Relaxed structures from a DFT study of these cases:
- a 2-atom Mg cluster on bare NiSi(010), in the setting Pnma, whose b is the shortest axis
- a single Mg adatom on bare NiSi(010), in the setting Pnma, whose b is the shortest axis
- a 3-atom Mg cluster on bare NiSi(010), in the setting Pnma, whose b is the shortest axis
- a 4-atom Mg cluster on bare NiSi(010), in the setting Pnma, whose b is the shortest axis

They can include metastable forms and reference structures, such as a clean host or a free molecule. Learned potentials proposed many of the starting structures, and made any amorphous part.

A slab (MgNi40Si40), relaxed in r2SCAN+rVV10 with the first 32 atoms held:
81
Lattice="10.1792 0 0 0 11.0949 0 0 0 25.1" pbc="T T F"
Si 4.181 0.468 2
Si 9.271 0.468 2
Si 1.636 2.305 2
Si 6.726 2.305 2
Ni 5.048 3.819 2
Ni 10.138 3.819 2
Ni 2.504 4.502 2
Ni 7.593 4.502 2
Si 4.181 6.016 2
Si 9.271 6.016 2
Si 1.636 7.853 2
Si 6.726 7.853 2
Ni 5.048 9.367 2
Ni 10.138 9.367 2
Ni 2.504 10.049 2
Ni 7.593 10.049 2
Ni 2.586 1.046 3.674
Ni 7.676 1.046 3.674
Ni 0.041 1.728 3.674
Ni 5.131 1.728 3.674
Si 3.453 3.242 3.674
Si 8.543 3.242 3.674
Si 0.908 5.079 3.674
Si 5.998 5.079 3.674
Ni 2.586 6.593 3.674
Ni 7.676 6.593 3.674
Ni 0.041 7.276 3.674
Ni 5.131 7.276 3.674
Si 3.453 8.79 3.674
Si 8.543 8.79 3.674
Si 0.908 10.627 3.674
Si 5.998 10.627 3.674
Si 4.177 5.846 5.195
Si 9.276 5.866 5.214
Si 1.625 8.015 5.195
Si 6.736 8.019 5.205
Ni 10.1 9.459 5.343
Si 4.16 0.572 5.432
Si 9.258 0.567 5.428
Si 1.611 2.207 5.416
Si 6.705 2.204 5.429
Ni 5.022 3.721 5.395
Ni 10.117 3.733 5.364
Ni 2.465 4.396 5.358
Ni 7.568 4.405 5.365
Ni 5.021 9.468 5.35
Ni 2.479 10.14 5.373
Ni 7.575 10.143 5.38
Ni 2.58 6.609 6.614
Ni 5.135 7.258 6.62
Ni 7.686 6.625 6.655
Ni 0.047 7.26 6.672
Si 0.892 5.142 6.928
Si 5.982 5.164 6.913
Si 3.44 8.706 6.892
Si 8.557 8.747 6.952
Ni 2.527 1.081 7.21
Ni 7.626 1.093 7.239
Ni 0.023 1.684 7.218
Si 3.402 3.294 7.194
Si 8.607 3.311 7.183
Si 0.881 10.543 7.174
Si 6.007 10.561 7.178
Ni 5.049 1.667 7.284
Ni 7.563 4.925 8.514
Ni 5.008 8.923 8.523
Si 6.671 2.747 8.603
Ni 4.957 4.157 8.562
Ni 10.059 4.235 8.636
Ni 2.459 4.997 8.555
Si 4.297 6.404 8.581
Si 9.329 6.458 8.637
Si 1.741 7.45 8.587
Si 6.819 7.481 8.599
Ni 10.121 8.942 8.61
Ni 2.446 9.664 8.596
Ni 7.513 9.712 8.605
Si 4.112 0.009 8.707
Si 9.177 0.106 8.763
Si 1.607 2.816 8.819
Mg 1.363 0.468 9.888

A slab (MgNi40Si40), relaxed in r2SCAN+rVV10 with the first 32 atoms held:
81
Lattice="10.1792 0 0 0 11.0949 0 0 0 25.1" pbc="T T F"
Si 4.181 0.468 2
Si 9.271 0.468 2
Si 1.636 2.305 2
Si 6.726 2.305 2
Ni 5.048 3.819 2
Ni 10.138 3.819 2
Ni 2.504 4.502 2
Ni 7.593 4.502 2
Si 4.181 6.016 2
Si 9.271 6.016 2
Si 1.636 7.853 2
Si 6.726 7.853 2
Ni 5.048 9.367 2
Ni 10.138 9.367 2
Ni 2.504 10.049 2
Ni 7.593 10.049 2
Ni 2.586 1.046 3.674
Ni 7.676 1.046 3.674
Ni 0.041 1.728 3.674
Ni 5.131 1.728 3.674
Si 3.453 3.242 3.674
Si 8.543 3.242 3.674
Si 0.908 5.079 3.674
Si 5.998 5.079 3.674
Ni 2.586 6.593 3.674
Ni 7.676 6.593 3.674
Ni 0.041 7.276 3.674
Ni 5.131 7.276 3.674
Si 3.453 8.79 3.674
Si 8.543 8.79 3.674
Si 0.908 10.627 3.674
Si 5.998 10.627 3.674
Si 4.17 0.308 5.196
Si 9.282 0.304 5.208
Si 1.642 2.454 5.215
Si 6.722 2.474 5.197
Ni 2.466 9.959 5.342
Ni 7.566 9.95 5.349
Ni 5.01 3.924 5.358
Ni 10.113 3.915 5.365
Ni 2.483 4.587 5.364
Ni 7.567 4.599 5.394
Si 4.156 6.114 5.416
Si 9.25 6.117 5.428
Si 1.625 7.757 5.426
Si 6.705 7.751 5.431
Ni 5.024 9.278 5.372
Ni 10.121 9.275 5.38
Ni 7.681 1.063 6.625
Ni 5.127 1.712 6.617
Ni 2.593 1.061 6.677
Ni 0.053 1.696 6.661
Si 3.438 3.18 6.929
Si 8.527 3.158 6.914
Si 5.986 10.709 6.893
Si 0.925 10.667 6.954
Si 0.974 5.016 7.18
Si 5.946 5.03 7.191
Ni 2.57 6.641 7.219
Ni 5.073 7.241 7.21
Ni 10.172 7.23 7.236
Si 3.427 8.875 7.173
Si 8.551 8.855 7.174
Ni 7.594 6.657 7.285
Ni 10.109 3.411 8.51
Ni 7.553 10.486 8.522
Si 9.363 0.832 8.598
Si 4.285 0.87 8.586
Si 1.69 1.869 8.636
Si 6.843 1.926 8.581
Ni 5.005 3.331 8.552
Ni 2.425 4.09 8.634
Ni 7.502 4.173 8.558
Si 9.217 5.582 8.601
Ni 10.057 9.699 8.603
Ni 4.992 9.752 8.597
Ni 2.488 10.468 8.611
Si 6.657 8.311 8.708
Si 4.155 5.505 8.82
Si 1.542 8.214 8.762
Mg 3.905 7.854 9.883

A slab (MgNi40Si40), relaxed in RPBE with the first 32 atoms held:
81
Lattice="10.1792 0 0 0 11.0949 0 0 0 25.1" pbc="T T F"
Si 4.181 0.468 2
Si 9.271 0.468 2
Si 1.636 2.305 2
Si 6.726 2.305 2
Ni 5.048 3.819 2
Ni 10.138 3.819 2
Ni 2.504 4.502 2
Ni 7.593 4.502 2
Si 4.181 6.016 2
Si 9.271 6.016 2
Si 1.636 7.853 2
Si 6.726 7.853 2
Ni 5.048 9.367 2
Ni 10.138 9.367 2
Ni 2.504 10.049 2
Ni 7.593 10.049 2
Ni 2.586 1.046 3.674
Ni 7.676 1.046 3.674
Ni 0.041 1.728 3.674
Ni 5.131 1.728 3.674
Si 3.453 3.242 3.674
Si 8.543 3.242 3.674
Si 0.908 5.079 3.674
Si 5.998 5.079 3.674
Ni 2.586 6.593 3.674
Ni 7.676 6.593 3.674
Ni 0.041 7.276 3.674
Ni 5.131 7.276 3.674
Si 3.453 8.79 3.674
Si 8.543 8.79 3.674
Si 0.908 10.627 3.674
Si 5.998 10.627 3.674
Si 4.193 5.888 5.292
Si 9.284 5.912 5.311
Si 1.635 7.972 5.294
Si 6.748 7.971 5.304
Ni 10.112 3.729 5.433
Ni 2.47 4.395 5.424
Ni 7.564 4.411 5.415
Ni 5.023 9.464 5.408
Ni 10.103 9.463 5.417
Ni 2.473 10.148 5.438
Ni 7.571 10.148 5.449
Si 4.172 0.608 5.522
Si 9.266 0.607 5.516
Si 1.621 2.169 5.503
Si 6.716 2.169 5.516
Ni 5.016 3.713 5.452
Ni 2.606 6.611 6.804
Ni 5.158 7.249 6.816
Ni 7.704 6.622 6.854
Ni 0.067 7.259 6.863
Si 3.462 8.756 7.034
Si 0.909 5.094 7.069
Si 5.995 5.1 7.066
Si 8.565 8.794 7.098
Si 3.415 3.343 7.324
Si 8.579 3.372 7.305
Si 0.882 10.511 7.318
Si 6 10.512 7.303
Ni 2.541 1.084 7.366
Ni 7.633 1.096 7.392
Ni 0.025 1.705 7.367
Ni 5.068 1.672 7.437
Si 6.704 2.719 8.847
Ni 4.957 4.149 8.807
Ni 10.056 4.229 8.84
Ni 7.545 4.95 8.795
Ni 2.453 5.02 8.818
Si 4.344 6.414 8.843
Si 1.773 7.436 8.838
Ni 5.005 8.902 8.787
Ni 2.458 9.656 8.815
Ni 7.511 9.721 8.825
Si 4.147 0.038 8.923
Si 9.364 6.475 8.898
Si 6.857 7.464 8.864
Ni 10.112 8.937 8.862
Si 9.192 0.145 8.953
Si 1.639 2.802 9.001
Mg 1.376 0.465 10.142

A slab (Mg2Ni40Si40), relaxed in r2SCAN+rVV10 with the first 32 atoms held:
82
Lattice="10.1792 0 0 0 11.0949 0 0 0 25.1" pbc="T T F"
Si 4.181 0.468 2
Si 9.271 0.468 2
Si 1.636 2.305 2
Si 6.726 2.305 2
Ni 5.048 3.819 2
Ni 10.138 3.819 2
Ni 2.504 4.502 2
Ni 7.593 4.502 2
Si 4.181 6.016 2
Si 9.271 6.016 2
Si 1.636 7.853 2
Si 6.726 7.853 2
Ni 5.048 9.367 2
Ni 10.138 9.367 2
Ni 2.504 10.049 2
Ni 7.593 10.049 2
Ni 2.586 1.046 3.674
Ni 7.676 1.046 3.674
Ni 0.041 1.728 3.674
Ni 5.131 1.728 3.674
Si 3.453 3.242 3.674
Si 8.543 3.242 3.674
Si 0.908 5.079 3.674
Si 5.998 5.079 3.674
Ni 2.586 6.593 3.674
Ni 7.676 6.593 3.674
Ni 0.041 7.276 3.674
Ni 5.131 7.276 3.674
Si 3.453 8.79 3.674
Si 8.543 8.79 3.674
Si 0.908 10.627 3.674
Si 5.998 10.627 3.674
Si 4.174 5.832 5.179
Si 9.277 5.854 5.203
Si 1.624 8.015 5.191
Si 6.735 8.037 5.194
Ni 10.095 9.464 5.335
Si 4.155 0.575 5.435
Si 9.249 0.575 5.436
Si 1.613 2.194 5.432
Si 6.707 2.187 5.447
Ni 5.027 3.714 5.378
Ni 10.117 3.726 5.381
Ni 2.461 4.385 5.357
Ni 7.568 4.396 5.352
Ni 5.016 9.481 5.361
Ni 2.474 10.143 5.385
Ni 7.565 10.158 5.396
Ni 2.586 6.594 6.604
Ni 7.69 6.634 6.625
Ni 5.139 7.251 6.582
Ni 0.044 7.259 6.652
Si 0.898 5.146 6.935
Si 6 5.167 6.878
Si 3.444 8.687 6.876
Si 8.555 8.752 6.944
Ni 2.546 1.072 7.221
Ni 0.001 1.673 7.244
Si 3.425 3.307 7.181
Si 8.566 3.308 7.184
Si 0.9 10.529 7.178
Si 5.945 10.585 7.214
Ni 7.599 1.111 7.312
Ni 5.062 1.683 7.266
Ni 7.558 4.956 8.514
Ni 4.994 8.87 8.522
Ni 4.998 4.205 8.574
Ni 10.039 4.231 8.621
Ni 2.488 4.97 8.566
Si 4.302 6.42 8.559
Si 9.329 6.459 8.616
Si 1.714 7.392 8.587
Si 6.83 7.478 8.574
Ni 10.119 8.93 8.596
Ni 2.435 9.584 8.589
Ni 7.495 9.72 8.586
Si 6.682 2.776 8.723
Si 9.178 0.089 8.773
Si 1.556 2.781 8.769
Si 4.119 11.02 8.904
Mg 1.395 0.405 9.865
Mg 3.978 2.324 9.894

A slab (Mg2Ni40Si40), relaxed in r2SCAN+rVV10 with the first 32 atoms held:
82
Lattice="10.1792 0 0 0 11.0949 0 0 0 25.1" pbc="T T F"
Si 4.181 0.468 2
Si 9.271 0.468 2
Si 1.636 2.305 2
Si 6.726 2.305 2
Ni 5.048 3.819 2
Ni 10.138 3.819 2
Ni 2.504 4.502 2
Ni 7.593 4.502 2
Si 4.181 6.016 2
Si 9.271 6.016 2
Si 1.636 7.853 2
Si 6.726 7.853 2
Ni 5.048 9.367 2
Ni 10.138 9.367 2
Ni 2.504 10.049 2
Ni 7.593 10.049 2
Ni 2.586 1.046 3.674
Ni 7.676 1.046 3.674
Ni 0.041 1.728 3.674
Ni 5.131 1.728 3.674
Si 3.453 3.242 3.674
Si 8.543 3.242 3.674
Si 0.908 5.079 3.674
Si 5.998 5.079 3.674
Ni 2.586 6.593 3.674
Ni 7.676 6.593 3.674
Ni 0.041 7.276 3.674
Ni 5.131 7.276 3.674
Si 3.453 8.79 3.674
Si 8.543 8.79 3.674
Si 0.908 10.627 3.674
Si 5.998 10.627 3.674
Si 4.174 0.285 5.179
Si 9.277 0.306 5.204
Si 1.624 2.468 5.191
Si 6.735 2.49 5.194
Ni 10.095 3.917 5.335
Ni 5.016 3.934 5.361
Ni 2.474 4.596 5.385
Ni 7.565 4.611 5.397
Si 4.154 6.123 5.435
Si 9.25 6.122 5.436
Si 1.614 7.741 5.432
Si 6.707 7.734 5.447
Ni 5.027 9.261 5.378
Ni 10.117 9.273 5.381
Ni 2.461 9.933 5.357
Ni 7.568 9.944 5.352
Ni 2.586 1.047 6.605
Ni 7.69 1.087 6.625
Ni 5.139 1.704 6.583
Ni 0.044 1.712 6.651
Si 3.444 3.14 6.877
Si 8.556 3.205 6.945
Si 0.899 10.692 6.936
Si 6 10.713 6.879
Si 0.901 4.981 7.179
Si 5.944 5.039 7.215
Ni 2.546 6.621 7.224
Ni 0.002 7.221 7.245
Si 3.425 8.856 7.182
Si 8.568 8.857 7.186
Ni 7.599 6.659 7.313
Ni 5.062 7.231 7.267
Ni 4.994 3.322 8.523
Ni 7.559 10.504 8.515
Si 4.302 0.874 8.56
Si 9.329 0.914 8.616
Si 1.713 1.843 8.588
Si 6.83 1.931 8.574
Ni 10.12 3.382 8.598
Ni 2.436 4.034 8.592
Ni 7.495 4.173 8.586
Ni 4.998 9.754 8.576
Ni 10.04 9.78 8.624
Ni 2.488 10.518 8.568
Si 6.681 8.325 8.722
Si 9.178 5.636 8.772
Si 1.556 8.329 8.77
Si 4.119 5.472 8.906
Mg 1.395 5.952 9.865
Mg 3.978 7.872 9.894

A slab (Mg2Ni40Si40), relaxed in RPBE with the first 32 atoms held:
82
Lattice="10.1792 0 0 0 11.0949 0 0 0 25.1" pbc="T T F"
Si 4.181 0.468 2
Si 9.271 0.468 2
Si 1.636 2.305 2
Si 6.726 2.305 2
Ni 5.048 3.819 2
Ni 10.138 3.819 2
Ni 2.504 4.502 2
Ni 7.593 4.502 2
Si 4.181 6.016 2
Si 9.271 6.016 2
Si 1.636 7.853 2
Si 6.726 7.853 2
Ni 5.048 9.367 2
Ni 10.138 9.367 2
Ni 2.504 10.049 2
Ni 7.593 10.049 2
Ni 2.586 1.046 3.674
Ni 7.676 1.046 3.674
Ni 0.041 1.728 3.674
Ni 5.131 1.728 3.674
Si 3.453 3.242 3.674
Si 8.543 3.242 3.674
Si 0.908 5.079 3.674
Si 5.998 5.079 3.674
Ni 2.586 6.593 3.674
Ni 7.676 6.593 3.674
Ni 0.041 7.276 3.674
Ni 5.131 7.276 3.674
Si 3.453 8.79 3.674
Si 8.543 8.79 3.674
Si 0.908 10.627 3.674
Si 5.998 10.627 3.674
Si 4.183 5.873 5.275
Si 9.288 5.9 5.301
Si 1.632 7.972 5.29
Si 6.748 7.995 5.289
Ni 5.021 3.704 5.441
Ni 2.464 4.379 5.427
Ni 7.568 4.398 5.408
Ni 5.018 9.484 5.422
Ni 10.095 9.468 5.405
Si 4.166 0.616 5.524
Si 9.259 0.614 5.522
Si 1.624 2.152 5.521
Si 6.719 2.151 5.536
Ni 10.112 3.717 5.451
Ni 2.467 10.155 5.453
Ni 7.559 10.168 5.463
Ni 2.606 6.596 6.799
Ni 7.71 6.637 6.816
Ni 5.16 7.245 6.77
Ni 0.063 7.261 6.846
Si 6.017 5.114 7.022
Si 3.462 8.735 7.013
Si 0.909 5.099 7.077
Si 8.563 8.804 7.092
Si 3.433 3.35 7.325
Si 8.55 3.364 7.31
Si 0.888 10.487 7.32
Si 5.948 10.539 7.34
Ni 2.554 1.065 7.379
Ni 0.002 1.683 7.387
Ni 5.072 1.683 7.421
Ni 7.608 1.111 7.463
Ni 5.008 4.221 8.803
Ni 10.033 4.235 8.835
Ni 2.479 4.985 8.831
Ni 7.546 4.987 8.786
Si 4.333 6.441 8.818
Si 6.866 7.458 8.832
Ni 4.991 8.844 8.781
Ni 2.441 9.565 8.802
Ni 7.491 9.72 8.817
Si 1.564 2.763 8.947
Si 6.71 2.754 8.941
Si 9.361 6.482 8.88
Si 1.738 7.363 8.852
Ni 10.105 8.912 8.862
Si 9.188 0.12 8.969
Si 4.144 11.034 9.092
Mg 1.398 0.392 10.106
Mg 3.986 2.329 10.139

A slab (Mg3Ni40Si40), relaxed in r2SCAN+rVV10 with the first 32 atoms held:
83
Lattice="10.1792 0 0 0 11.0949 0 0 0 25.1" pbc="T T F"
Si 4.181 0.468 2
Si 9.271 0.468 2
Si 1.636 2.305 2
Si 6.726 2.305 2
Ni 5.048 3.819 2
Ni 10.138 3.819 2
Ni 2.504 4.502 2
Ni 7.593 4.502 2
Si 4.181 6.016 2
Si 9.271 6.016 2
Si 1.636 7.853 2
Si 6.726 7.853 2
Ni 5.048 9.367 2
Ni 10.138 9.367 2
Ni 2.504 10.049 2
Ni 7.593 10.049 2
Ni 2.586 1.046 3.674
Ni 7.676 1.046 3.674
Ni 0.041 1.728 3.674
Ni 5.131 1.728 3.674
Si 3.453 3.242 3.674
Si 8.543 3.242 3.674
Si 0.908 5.079 3.674
Si 5.998 5.079 3.674
Ni 2.586 6.593 3.674
Ni 7.676 6.593 3.674
Ni 0.041 7.276 3.674
Ni 5.131 7.276 3.674
Si 3.453 8.79 3.674
Si 8.543 8.79 3.674
Si 0.908 10.627 3.674
Si 5.998 10.627 3.674
Si 4.172 5.833 5.174
Si 9.275 5.825 5.184
Si 1.629 8.034 5.176
Si 6.723 8.054 5.17
Ni 10.098 9.482 5.335
Si 4.16 0.593 5.448
Si 1.608 2.187 5.436
Ni 5.023 3.712 5.385
Ni 10.108 3.704 5.4
Ni 2.457 4.38 5.352
Ni 7.561 4.375 5.364
Ni 5.004 9.495 5.354
Ni 2.475 10.16 5.4
Ni 7.567 10.172 5.397
Si 9.254 0.597 5.46
Si 6.701 2.18 5.452
Ni 2.579 6.601 6.578
Ni 7.688 6.631 6.563
Ni 0.048 7.247 6.6
Ni 5.135 7.271 6.57
Si 0.897 5.144 6.924
Si 5.996 5.186 6.862
Si 3.439 8.693 6.892
Si 8.562 8.723 6.896
Ni 2.542 1.098 7.242
Si 3.456 3.333 7.187
Si 8.505 3.288 7.224
Si 0.891 10.532 7.183
Si 5.958 10.571 7.191
Ni 7.611 1.103 7.306
Ni 5.084 1.69 7.274
Ni 10.163 1.661 7.327
Ni 7.543 5.02 8.506
Si 6.831 7.445 8.54
Ni 5.022 8.886 8.539
Ni 10.022 4.228 8.6
Ni 4.986 4.296 8.579
Ni 2.489 4.999 8.552
Si 4.274 6.489 8.563
Si 9.341 6.466 8.577
Si 1.714 7.408 8.552
Ni 10.104 8.89 8.568
Ni 2.427 9.603 8.602
Ni 7.524 9.66 8.575
Si 1.57 2.822 8.77
Si 9.191 0.019 8.854
Si 6.685 2.875 8.917
Si 4.09 11.046 8.892
Mg 1.392 0.45 9.873
Mg 6.533 0.474 9.902
Mg 3.997 2.392 9.88

A slab (Mg3Ni40Si40), relaxed in r2SCAN+rVV10 with the first 32 atoms held:
83
Lattice="10.1792 0 0 0 11.0949 0 0 0 25.1" pbc="T T F"
Si 4.181 0.468 2
Si 9.271 0.468 2
Si 1.636 2.305 2
Si 6.726 2.305 2
Ni 5.048 3.819 2
Ni 10.138 3.819 2
Ni 2.504 4.502 2
Ni 7.593 4.502 2
Si 4.181 6.016 2
Si 9.271 6.016 2
Si 1.636 7.853 2
Si 6.726 7.853 2
Ni 5.048 9.367 2
Ni 10.138 9.367 2
Ni 2.504 10.049 2
Ni 7.593 10.049 2
Ni 2.586 1.046 3.674
Ni 7.676 1.046 3.674
Ni 0.041 1.728 3.674
Ni 5.131 1.728 3.674
Si 3.453 3.242 3.674
Si 8.543 3.242 3.674
Si 0.908 5.079 3.674
Si 5.998 5.079 3.674
Ni 2.586 6.593 3.674
Ni 7.676 6.593 3.674
Ni 0.041 7.276 3.674
Ni 5.131 7.276 3.674
Si 3.453 8.79 3.674
Si 8.543 8.79 3.674
Si 0.908 10.627 3.674
Si 5.998 10.627 3.674
Si 4.171 0.285 5.174
Si 9.274 0.277 5.184
Si 1.628 2.487 5.176
Si 6.722 2.507 5.169
Ni 10.097 3.935 5.335
Ni 5.003 3.948 5.355
Ni 2.475 4.612 5.399
Ni 7.567 4.624 5.396
Si 4.16 6.14 5.448
Si 1.607 7.732 5.437
Ni 5.023 9.259 5.385
Ni 10.108 9.251 5.401
Ni 2.457 9.926 5.353
Ni 7.561 9.921 5.366
Si 9.254 6.145 5.46
Si 6.701 7.726 5.452
Ni 2.579 1.054 6.577
Ni 7.687 1.083 6.562
Ni 0.047 1.7 6.599
Ni 5.134 1.724 6.569
Si 3.438 3.147 6.893
Si 8.561 3.177 6.896
Si 0.896 10.692 6.923
Si 5.994 10.733 6.862
Si 0.89 4.982 7.184
Si 5.959 5.021 7.192
Ni 2.541 6.641 7.242
Si 8.504 8.832 7.225
Si 3.456 8.877 7.187
Ni 7.611 6.647 7.306
Ni 5.084 7.235 7.275
Ni 10.164 7.207 7.328
Si 6.828 1.895 8.54
Ni 5.021 3.338 8.54
Ni 2.488 10.545 8.55
Ni 7.543 10.564 8.504
Si 4.272 0.94 8.563
Si 9.339 0.917 8.577
Si 1.711 1.859 8.551
Ni 10.101 3.34 8.569
Ni 2.425 4.053 8.606
Ni 7.523 4.109 8.58
Ni 4.985 9.842 8.581
Ni 10.022 9.774 8.599
Si 1.57 8.368 8.769
Si 4.088 5.497 8.893
Si 9.189 5.564 8.856
Si 6.684 8.42 8.918
Mg 1.391 5.996 9.874
Mg 6.53 6.019 9.903
Mg 3.995 7.938 9.881

A slab (Mg3Ni40Si40), relaxed in RPBE with the first 32 atoms held:
83
Lattice="10.1792 0 0 0 11.0949 0 0 0 25.1" pbc="T T F"
Si 4.181 0.468 2
Si 9.271 0.468 2
Si 1.636 2.305 2
Si 6.726 2.305 2
Ni 5.048 3.819 2
Ni 10.138 3.819 2
Ni 2.504 4.502 2
Ni 7.593 4.502 2
Si 4.181 6.016 2
Si 9.271 6.016 2
Si 1.636 7.853 2
Si 6.726 7.853 2
Ni 5.048 9.367 2
Ni 10.138 9.367 2
Ni 2.504 10.049 2
Ni 7.593 10.049 2
Ni 2.586 1.046 3.674
Ni 7.676 1.046 3.674
Ni 0.041 1.728 3.674
Ni 5.131 1.728 3.674
Si 3.453 3.242 3.674
Si 8.543 3.242 3.674
Si 0.908 5.079 3.674
Si 5.998 5.079 3.674
Ni 2.586 6.593 3.674
Ni 7.676 6.593 3.674
Ni 0.041 7.276 3.674
Ni 5.131 7.276 3.674
Si 3.453 8.79 3.674
Si 8.543 8.79 3.674
Si 0.908 10.627 3.674
Si 5.998 10.627 3.674
Si 4.182 5.875 5.272
Si 9.287 5.867 5.279
Si 1.64 7.993 5.275
Si 6.732 8.015 5.266
Ni 2.459 4.375 5.42
Ni 7.561 4.372 5.425
Ni 5.006 9.503 5.421
Ni 10.1 9.488 5.406
Si 4.174 0.637 5.541
Si 9.267 0.637 5.549
Si 1.621 2.146 5.522
Si 6.714 2.14 5.54
Ni 5.017 3.698 5.452
Ni 10.102 3.691 5.467
Ni 2.469 10.175 5.467
Ni 7.561 10.186 5.463
Ni 2.599 6.601 6.774
Ni 7.706 6.635 6.752
Ni 0.066 7.246 6.791
Ni 5.153 7.269 6.766
Si 6.011 5.138 7.001
Si 3.451 8.741 7.032
Si 8.573 8.772 7.038
Si 0.907 5.096 7.066
Si 3.455 3.382 7.329
Si 0.886 10.492 7.325
Si 5.963 10.53 7.331
Ni 2.55 1.097 7.396
Ni 5.093 1.698 7.436
Si 8.501 3.34 7.35
Ni 7.619 1.108 7.461
Ni 10.168 1.669 7.473
Ni 10.015 4.238 8.821
Ni 4.992 4.321 8.802
Ni 2.475 5.018 8.82
Ni 7.534 5.048 8.769
Si 4.293 6.519 8.829
Si 9.369 6.488 8.836
Si 1.731 7.38 8.811
Si 6.855 7.427 8.794
Ni 5.016 8.875 8.801
Ni 10.094 8.875 8.828
Ni 2.428 9.582 8.825
Ni 7.533 9.645 8.804
Si 1.575 2.809 8.949
Si 9.201 0.049 9.053
Si 6.706 2.864 9.112
Si 4.095 11.065 9.075
Mg 1.398 0.443 10.119
Mg 6.535 0.469 10.146
Mg 3.993 2.41 10.12

A slab (Mg4Ni40Si40), relaxed in r2SCAN+rVV10 with the first 32 atoms held:
84
Lattice="10.1792 0 0 0 11.0949 0 0 0 25.1" pbc="T T F"
Si 4.181 0.468 2
Si 9.271 0.468 2
Si 1.636 2.305 2
Si 6.726 2.305 2
Ni 5.048 3.819 2
Ni 10.138 3.819 2
Ni 2.504 4.502 2
Ni 7.593 4.502 2
Si 4.181 6.016 2
Si 9.271 6.016 2
Si 1.636 7.853 2
Si 6.726 7.853 2
Ni 5.048 9.367 2
Ni 10.138 9.367 2
Ni 2.504 10.049 2
Ni 7.593 10.049 2
Ni 2.586 1.046 3.674
Ni 7.676 1.046 3.674
Ni 0.041 1.728 3.674
Ni 5.131 1.728 3.674
Si 3.453 3.242 3.674
Si 8.543 3.242 3.674
Si 0.908 5.079 3.674
Si 5.998 5.079 3.674
Ni 2.586 6.593 3.674
Ni 7.676 6.593 3.674
Ni 0.041 7.276 3.674
Ni 5.131 7.276 3.674
Si 3.453 8.79 3.674
Si 8.543 8.79 3.674
Si 0.908 10.627 3.674
Si 5.998 10.627 3.674
Si 4.181 5.832 5.181
Si 9.272 5.834 5.174
Si 1.633 8.021 5.186
Si 6.718 8.04 5.18
Ni 7.558 4.392 5.333
Ni 10.093 9.484 5.349
Si 9.241 0.588 5.437
Ni 5.023 3.709 5.395
Ni 10.113 3.708 5.399
Ni 2.465 4.374 5.357
Ni 5.015 9.495 5.38
Ni 2.477 10.153 5.387
Ni 7.559 10.167 5.393
Si 4.152 0.595 5.459
Si 1.62 2.178 5.458
Si 6.71 2.187 5.453
Ni 2.6 6.586 6.607
Ni 7.692 6.622 6.59
Ni 5.148 7.242 6.605
Ni 0.029 7.268 6.594
Si 6.025 5.149 6.89
Si 0.898 5.162 6.898
Si 3.433 8.678 6.87
Si 8.518 8.732 6.909
Ni 10.175 1.689 7.243
Si 3.406 3.291 7.19
Si 8.525 3.345 7.186
Si 0.89 10.558 7.169
Si 5.942 10.62 7.217
Ni 2.544 1.077 7.302
Ni 7.622 1.125 7.325
Ni 5.084 1.704 7.272
Si 1.636 7.402 8.5
Ni 5.023 8.86 8.505
Ni 10.082 8.909 8.533
Ni 4.995 4.182 8.559
Ni 10.064 4.255 8.612
Ni 2.478 4.964 8.557
Ni 7.551 4.98 8.575
Si 4.325 6.369 8.565
Si 9.339 6.441 8.557
Si 6.842 7.427 8.562
Ni 2.437 9.627 8.581
Ni 7.467 9.672 8.583
Si 9.196 11.077 8.768
Si 6.663 2.749 8.868
Si 1.543 2.804 8.921
Si 4.17 11.005 9.007
Mg 1.451 0.353 9.945
Mg 4.007 2.308 9.906
Mg 9.04 2.333 9.906
Mg 3.451 8.333 10.404

A slab (Mg4Ni40Si40), relaxed in r2SCAN+rVV10 with the first 32 atoms held:
84
Lattice="10.1792 0 0 0 11.0949 0 0 0 25.1" pbc="T T F"
Si 4.181 0.468 2
Si 9.271 0.468 2
Si 1.636 2.305 2
Si 6.726 2.305 2
Ni 5.048 3.819 2
Ni 10.138 3.819 2
Ni 2.504 4.502 2
Ni 7.593 4.502 2
Si 4.181 6.016 2
Si 9.271 6.016 2
Si 1.636 7.853 2
Si 6.726 7.853 2
Ni 5.048 9.367 2
Ni 10.138 9.367 2
Ni 2.504 10.049 2
Ni 7.593 10.049 2
Ni 2.586 1.046 3.674
Ni 7.676 1.046 3.674
Ni 0.041 1.728 3.674
Ni 5.131 1.728 3.674
Si 3.453 3.242 3.674
Si 8.543 3.242 3.674
Si 0.908 5.079 3.674
Si 5.998 5.079 3.674
Ni 2.586 6.593 3.674
Ni 7.676 6.593 3.674
Ni 0.041 7.276 3.674
Ni 5.131 7.276 3.674
Si 3.453 8.79 3.674
Si 8.543 8.79 3.674
Si 0.908 10.627 3.674
Si 5.998 10.627 3.674
Si 9.284 5.826 5.18
Si 4.171 5.856 5.191
Si 1.638 8.016 5.196
Si 6.712 8.045 5.17
Ni 10.102 9.474 5.335
Si 1.612 2.185 5.443
Si 6.702 2.187 5.447
Ni 5.022 3.722 5.39
Ni 10.11 3.703 5.399
Ni 2.463 4.385 5.356
Ni 7.565 4.381 5.359
Ni 5.005 9.496 5.367
Ni 2.476 10.154 5.4
Ni 7.563 10.169 5.389
Si 4.158 0.594 5.457
Si 9.25 0.596 5.457
Ni 2.591 6.595 6.636
Ni 7.698 6.626 6.559
Ni 0.042 7.244 6.621
Ni 5.145 7.275 6.621
Si 0.9 5.131 6.932
Si 6.003 5.187 6.859
Si 3.432 8.693 6.9
Si 8.55 8.728 6.882
Si 3.437 3.315 7.181
Si 8.503 3.293 7.215
Si 0.858 10.556 7.165
Si 5.96 10.594 7.183
Ni 2.539 1.084 7.266
Ni 7.616 1.112 7.312
Ni 5.095 1.708 7.262
Ni 10.161 1.673 7.319
Ni 7.538 5.01 8.511
Si 1.619 7.424 8.52
Si 6.885 7.469 8.53
Ni 10.065 8.931 8.548
Ni 4.996 4.245 8.553
Ni 10.019 4.209 8.607
Ni 2.485 4.968 8.572
Si 4.318 6.417 8.591
Si 9.335 6.442 8.593
Ni 5.05 8.891 8.552
Ni 2.413 9.653 8.598
Ni 7.527 9.686 8.569
Si 1.563 2.795 8.794
Si 9.189 0.055 8.876
Si 6.705 2.861 8.923
Si 4.099 11.058 8.93
Mg 1.392 0.422 9.944
Mg 6.541 0.474 9.921
Mg 4 2.396 9.891
Mg 3.429 8.367 10.43
